| Formula | Symmetry | System | Method | Result |
|---|---|---|---|---|
| WMo<sub>3</sub>Se<sub>4</sub>Te<sub>4</sub> | P-6m2, hexagonal | ε<sub>biax</sub> = -1% in the (0001) plane | rev-vdW-DF2 | energy relative to the unstrained cell 2.720 meV/atom; mean in-plane stress, positive in tension -1.855 GPa |
| NbAs<sub>2</sub> | C2/m, monoclinic | ε = +1% along [100], all other strain components zero | DFT-PBEsol | energy relative to the unstrained cell 1.693 meV/atom; uniaxial stress, positive in tension 3.302 GPa |
| ZnWO<sub>4</sub> | P2/c, monoclinic | ε<sub>biax</sub> = +1% in the (100) plane | PET-OMat-S+D3(BJ) (machine-learned potential) | energy relative to the unstrained cell 1.666 meV/atom; mean in-plane stress, positive in tension 2.357 GPa |
| CdZn<sub>2</sub>O<sub>3</sub> | Cm, monoclinic | shear strain of +0.75% between the [100] and [010] directions | DFT-PBEsol | energy relative to the unstrained cell 0.060 meV/atom; shear stress 0.200 GPa |